{"formula": "NH3* → NH2* + H* step on Mo(110) with a PhCH3 precoverage of 1.1 nm⁻²", "case": "1.75 nm² cell", "xc": "harmonic transition-state theory on r2SCAN+rVV10//rev-vdW-DF2", "remark": "the same calculation in rev-vdW-DF2 missed its lab check on clean surfaces' barriers; any barrier to entering the layer is left out", "log10 of the reaction probability per collision from the gas (300 °C, if the layer doesn't block it)": -0.1}
{"formula": "reaction Rh(acac)(cod)* → Rh(cod)* + acac* on Rh(211) precovered with 7.9 O per nm²", "case": "1.78 nm² cell, acac: acetylacetonate, cod: 1,5-cyclooctadiene", "xc": "harmonic transition-state theory on optB88-vdW//rev-vdW-DF2", "remark": "the same calculation in rev-vdW-DF2 missed its lab check on clean surfaces' barriers; any barrier to entering the layer is left out; only an estimate, as no saddle converged; may be too fast, as any rise to the separated fragments isn't counted", "log10 of the reaction probability per collision from the gas (300 °C, if the layer doesn't block it)": 0.0}
{"formula": "reaction HCOOH* → HCO* + OH* on Ir(111) precovered with 1.9 hfac per nm²", "case": "1.61 nm² cell, hfac: hexafluoroacetylacetonate", "xc": "harmonic transition-state theory on r2SCAN+rVV10//rev-vdW-DF2", "remark": "the same calculation in rev-vdW-DF2 missed its lab check on clean surfaces' barriers; any barrier to entering the layer is left out", "log10 of the reaction probability per collision from the gas (300 °C, if the layer doesn't block it)": -0.1}
{"formula": "decomposition of adsorbed Ru(CO)5 to adsorbed Ru(CO)4 and CO over the ruthenium (0001) surface with 3.8 preadsorbed CO per square nanometer", "case": "1.59 nm² cell", "xc": "harmonic transition-state theory on RPBE//rev-vdW-DF2", "remark": "the saddle is mainly another motion than the bond's breaking; may be too fast, as any rise to the separated fragments isn't counted", "log10 of the reaction probability per collision from the gas (300 °C, if the layer doesn't block it)": 0.0}
{"formula": "the reaction ScCl3* → ScCl2* + Cl* on Al/Sc-terminated Al3Sc(111) precovered with 3.4 CH3CH(CH2)CH3 per nm²", "case": "1.16 nm² cell", "xc": "harmonic transition-state theory on r2SCAN+rVV10//rev-vdW-DF2", "remark": "the same calculation in rev-vdW-DF2 missed its lab check on clean surfaces' barriers; the saddle has no imaginary mode on a rigid slab; the layer rearranges into a higher form than its reference, and a lower one may exist; may be too fast, as any rise to the separated fragments isn't counted", "log10 of the reaction probability per collision from the gas (300 °C, if the layer doesn't block it)": 0.0}
{"formula": "the reaction NiCp2* → Ni(Cp)* + (Cp)* on Ni/Si-terminated NiSi(111) precovered with 3.9 I per nm²", "case": "1.54 nm² cell", "xc": "harmonic transition-state theory on r2SCAN+rVV10//rev-vdW-DF2", "remark": "the same calculation in rev-vdW-DF2 missed its lab check on clean surfaces' barriers; the layer rearranges into a higher form than its reference, and a lower one may exist; any barrier to entering the layer is left out; DFT didn't follow the whole path; may be too fast, as any rise to the separated fragments isn't counted", "log10 of the reaction probability per collision from the gas (300 °C, if the layer doesn't block it)": -7.2}
{"formula": "reaction AlCl3* → AlCl2* + Cl* on Al-terminated γ-TiAl(110) precovered with 8.8 Cl per nm²", "case": "1.37 nm² cell", "xc": "harmonic transition-state theory on optB88-vdW//rev-vdW-DF2", "remark": "the same calculation in rev-vdW-DF2 missed its lab check on clean surfaces' barriers; the layer has a lower arrangement that the search missed; the surface itself rearranges; the layer rearranges into a higher form than its reference, and a lower one may exist; the search may have missed a lower arrangement of the layer; may include a further rebuilding of the surface; the layer is metastable; only an estimate, as no saddle converged; may be too fast, as any rise to the separated fragments isn't counted", "log10 of the reaction probability per collision from the gas (300 °C, if the layer doesn't block it)": -10.7}
{"formula": "dissociation of adsorbed SiH2Cl2 into SiHCl2* and H* on Ni-terminated δ-Ni2Si(100) (lattice parameters b < a < c) bearing 5.7 Cl atoms per nm²", "case": "1.05 nm² cell", "xc": "harmonic transition-state theory on rev-vdW-DF2", "remark": "this method missed its lab check on clean surfaces' barriers", "log10 of the reaction probability per collision from the gas (300 °C, if the layer doesn't block it)": 0.0}
{"formula": "elementary step Al(CH3)2Cl* → Al(CH3)Cl* + CH3* over the Al termination of Al3Ta(110) in the presence of preadsorbed bromine (7.2 atoms/nm²)", "case": "1.4 nm² cell", "xc": "harmonic transition-state theory on RPBE//rev-vdW-DF2", "remark": "the barrier may be far too high, as the path may not begin at the reactant's lowest pose; the surface itself rearranges; counts from the reactant's rearranged layer; the top may be too high, as its layer is in a higher form than the reactant's; may include a further rebuilding of the surface; may be too fast, as any rise to the separated fragments isn't counted", "log10 of the reaction probability per collision from the gas (300 °C, if the layer doesn't block it)": -21.2}
{"formula": "Cl transfer to the surface (SiCl2* → SiCl* + Cl*) on the Si-terminated Mo3Si(110) slab with a preadsorbed C layer of 8.9 atoms nm⁻²", "case": "1.35 nm² cell", "xc": "harmonic transition-state theory on RPBE//rev-vdW-DF2", "remark": "the saddle has no imaginary mode on a rigid slab; the surface itself rearranges; may include a further rebuilding of the surface; any barrier to entering the layer is left out", "log10 of the reaction probability per collision from the gas (300 °C, if the layer doesn't block it)": 0.0}
{"formula": "reaction Hf(N(CH3)2)3(Cp)* → Hf(cyclo[CCHCHCHCH])(N(CH3)2)3* + H* on Si-terminated HfSi(210) (axes b < c < a)", "xc": "harmonic transition-state theory on RPBE//rev-vdW-DF2", "log10 of the reaction probability per collision from the gas (300 °C)": -22.1}
{"formula": "H transfer to the surface (SiH4* → SiH3* + H*) on the Si-terminated NbSi2(10-12) slab with a preadsorbed Nb layer of 16.9 atoms nm⁻²", "case": "1.53 nm² cell", "xc": "harmonic transition-state theory on RPBE//rev-vdW-DF2", "remark": "the surface itself rearranges; counts from the reactant's rearranged layer; the layer is metastable", "log10 of the reaction probability per collision from the gas (300 °C)": 0.0}
{"formula": "the reaction Cu(P(CH3)3)(Cp)* → Cu(cyclo[CCHCHCHCH])(P(CH3)3)* + H* on Al-terminated θ-CuAl2(001) precovered with 3.3 (Cp) per nm²", "case": "1.83 nm² cell", "xc": "harmonic transition-state theory on optB88-vdW//rev-vdW-DF2", "remark": "the same calculation in rev-vdW-DF2 missed its lab check on clean surfaces' barriers; the surface itself rearranges; the layer rearranges into a higher form than its reference, and a lower one may exist; the search may have missed a lower arrangement of the layer; any barrier to entering the layer is left out; may be too fast, as any rise to the separated fragments isn't counted", "log10 of the reaction probability per collision from the gas (300 °C, if the layer doesn't block it)": -4.8}
{"formula": "the reaction MoO2Br2* → MoOBr2* + O* on Si-terminated tetragonal MoSi2(112) precovered with 12.1 O per nm²", "case": "1.24 nm² cell", "xc": "harmonic transition-state theory on r2SCAN+rVV10//rev-vdW-DF2", "remark": "the same calculation in rev-vdW-DF2 missed its lab check on clean surfaces' barriers; the layer has a lower arrangement that the search missed; the surface itself rearranges; may include a further rebuilding of the surface; any barrier to entering the layer is left out; only an estimate, as no saddle converged; may be too fast, as any rise to the separated fragments isn't counted", "log10 of the reaction probability per collision from the gas (300 °C, if the layer doesn't block it)": 0.0}
{"formula": "SiHCl3* dissociation to SiCl3* and H* on the Co/Si-terminated CoSi(100) surface at a preadsorbed Co coverage of 20.5 nm⁻²", "case": "1.17 nm² cell", "xc": "harmonic transition-state theory on r2SCAN+rVV10//rev-vdW-DF2", "remark": "the same calculation in rev-vdW-DF2 missed its lab check on clean surfaces' barriers; the energy of spin polarization is rev-vdW-DF2's; the path may rise further; only an estimate, as no saddle converged; the slab's lower magnetic state isn't used; may be too fast, as any rise to the separated fragments isn't counted; further bonds break past the saddle", "log10 of the reaction probability per collision from the gas (300 °C)": 0.0}
{"formula": "reaction Ni(dmap)2* → Ni(CH3N(CH3)CH2C(CH3)O)(dmap)* + H* on Al/Ni-terminated NiAl(110) precovered with 11.0 H per nm²", "case": "1.64 nm² cell, dmap: 1-dimethylamino-2-propoxide", "xc": "harmonic transition-state theory on r2SCAN+rVV10//rev-vdW-DF2", "remark": "the same calculation in rev-vdW-DF2 missed its lab check on clean surfaces' barriers; the saddle has no imaginary mode on a rigid slab; any barrier to entering the layer is left out; may be too fast, as any rise to the separated fragments isn't counted", "log10 of the reaction probability per collision from the gas (300 °C, if the layer doesn't block it)": -1.7}